First-principles data

cubic Rb2SnCl6(111) covered by fcc Au(111), coincidence cell 2
functional: r2SCAN+rVV10 with HSE06 band edges
remark: this method failed a lab check: a barrier's change between two metals on one substrate
Schottky barrier to the conduction band: 0.762 eV
Schottky barrier to the valence band: 3.01 eV

P-6m2 LiPd(10-11) on P-31m BaSb2O6(10-11)
functional: r2SCAN+rVV10 with HSE06 band edges
remark: this method failed a lab check: a barrier's change between two metals on one substrate
Schottky barrier to the conduction band: 0.824 eV
Schottky barrier to the valence band: 4.04 eV

Tl(0001) on Sb2O3(100) (valentinite structure)
functional: r2SCAN+rVV10 with HSE06 band edges
Schottky barrier to the conduction band: 0.912 eV

K on a CdZnTe2(110) substrate
functional: r2SCAN with HSE06 band edges
remark: this method failed a lab check: a barrier's change between two contacts on one III–V crystal; this method failed a lab check: a barrier's change between two nitrides or other such compounds on Si or Ge
Schottky barrier to the conduction band: 0.0587 eV
Schottky barrier to the valence band: 1.42 eV

Co2Si on a Ge(110) substrate
functional: r2SCAN with HSE06 band edges
Schottky barrier to the conduction band: 0.431 eV
Schottky barrier to the valence band: 0.221 eV

amorphous Sc2Zr2O7 on GaN
functional: r2SCAN with hybrid band edges
remark: a learned potential made the glass; this method failed a lab check: barrier for electrons
band offset CBM(Sc2Zr2O7) − CBM(GaN): 1.62 eV

Sb(01-12)/monolayer α-In2Se3 (octahedral In down) contact
functional: r2SCAN+rVV10 with HSE06 band edges
remark: this method failed a lab check: a barrier's change between two contacts, against spectra
Schottky barrier to the conduction band: -0.361 eV
Schottky barrier to the valence band: 1.90 eV

tetragonal AlGaAs2(100) [zincblende (110)] covered by tetragonal HfH2(101), coincidence cell 3
functional: r2SCAN+rVV10 with HSE06 band edges
remark: this method failed a lab check: a barrier's change between two metals on one substrate
Schottky barrier to the conduction band: 0.771 eV
Schottky barrier to the valence band: 0.979 eV

cubic CaO(100) covered by cubic ScPt(110)
functional: r2SCAN+rVV10 with HSE06 band edges
remark: this method failed a lab check: a barrier's change between two metals on one substrate
Schottky barrier to the conduction band: 1.35 eV
Schottky barrier to the valence band: 3.96 eV

Ga on an AlSb(001) substrate
functional: r2SCAN with HSE06 band edges
remark: this method failed a lab check: a barrier's change between two contacts on one III–V crystal; this method failed a lab check: a barrier's change between two nitrides or other such compounds on Si or Ge
Schottky barrier to the conduction band: 1.13 eV
Schottky barrier to the valence band: 0.438 eV

Bi on SiGe(001)
functional: r2SCAN with HSE06 band edges
Schottky barrier to the conduction band: 0.571 eV
Schottky barrier to the valence band: 0.463 eV

orthorhombic Ag2BaSnSe4(010) covered by hexagonal Ti2AlC(0001)
functional: r2SCAN+rVV10 with HSE06 band edges
remark: this method failed a lab check: a barrier's change between two metals on one substrate
Schottky barrier to the conduction band: 0.746 eV
Schottky barrier to the valence band: 0.126 eV

Rh(111) on a LiF(001) substrate
functional: r2SCAN+rVV10 with HSE06 band edges
Schottky barrier to the conduction band: 6.86 eV

rhombohedral Al2O3(0001) covered by body-centered tetragonal In(110)
functional: r2SCAN+rVV10 with HSE06 band edges
remark: this method failed a lab check: a barrier's change between two metals on one substrate
Schottky barrier to the conduction band: 4.92 eV
Schottky barrier to the valence band: 3.28 eV

cubic CdSe(110) covered by cubic CoSi(110), coincidence cell 3
functional: r2SCAN+rVV10 with HSE06 band edges
remark: this method failed a lab check: a barrier's change between two metals on one substrate
Schottky barrier to the conduction band: -0.161 eV
Schottky barrier to the valence band: 1.55 eV

orthorhombic BaTiO3(100) covered by tetragonal MnPd(001)
functional: r2SCAN+rVV10 with HSE06 band edges
remark: this method failed a lab check: a barrier's change between two metals on one substrate
Schottky barrier to the conduction band: 0.382 eV
Schottky barrier to the valence band: 3.13 eV

cubic TiCoSb(110) covered by trigonal Ni2In3(10-10)
functional: r2SCAN+rVV10 with HSE06 band edges
remark: this method failed a lab check: a barrier's change between two metals on one substrate
Schottky barrier to the conduction band: 0.656 eV
Schottky barrier to the valence band: 0.744 eV

P63/mmc Ta2GaC(0001) on F-43m SiGe(110)
functional: r2SCAN+rVV10 with HSE06 band edges
remark: this method failed a lab check: a barrier's change between two metals on one substrate
Schottky barrier to the conduction band: 0.571 eV
Schottky barrier to the valence band: 0.437 eV

rhombohedral NaYS2(0001) covered by NaCl-type NdS(100), coincidence cell 2
functional: r2SCAN+rVV10 with HSE06 band edges
remark: this method failed a lab check: a barrier's change between two metals on one substrate; 4f levels left out
Schottky barrier to the conduction band: 0.227 eV
Schottky barrier to the valence band: 2.95 eV

Os(0001) on an AlF3(01−12) substrate
functional: r2SCAN+rVV10 with HSE06 band edges
Schottky barrier to the conduction band: 2.63 eV

Mg(0001)/monolayer arsenene contact
functional: r2SCAN+rVV10 with HSE06 band edges
remark: this method failed a lab check: a barrier's change between two contacts, against spectra
Schottky barrier to the conduction band: 0.559 eV
Schottky barrier to the valence band: 1.55 eV

tetragonal NiF2(101) covered by tetragonal TiAl3(101)
functional: r2SCAN+rVV10 with HSE06 band edges
remark: this method failed a lab check: a barrier's change between two metals on one substrate
Schottky barrier to the conduction band: 2.38 eV
Schottky barrier to the valence band: 3.61 eV

P63/mmc Be(0001) on P31c Si3N4(10-10)
functional: r2SCAN+rVV10 with HSE06 band edges
remark: this method failed a lab check: a barrier's change between two metals on one substrate
Schottky barrier to the conduction band: 4.38 eV
Schottky barrier to the valence band: 1.76 eV

monoclinic SrBi2O4(100) covered by tetragonal PdHg(110)
functional: r2SCAN+rVV10 with HSE06 band edges
remark: this method failed a lab check: a barrier's change between two metals on one substrate
Schottky barrier to the conduction band: 1.44 eV
Schottky barrier to the valence band: 2.10 eV